CoPdNi4B2 (Pm) by DFT (PBEsol) → volume 10 Å³ per atom
Cr$_5$V (Cmmm), (0 1 0) surface, 12.0 Å thick by hybrid DFT (HSE06) → work function 4.9 eV
Ga$_7$Hf (Fm-3m), Si replacing Ga (next to 12 Ga), site fraction 1/28 by DFT (r2SCAN) → lattice constant a 8.202 Å, mean distance from the doped site to its 12 nearest neighbours 2.853 Å, change in volume per atom -0.600 %
AgCu$_2$PS$_4$ (Pmn2$_1$), Mn replacing P, site fraction 1/4 by optB88-vdW → calculated gap between filled and empty levels 0.285 eV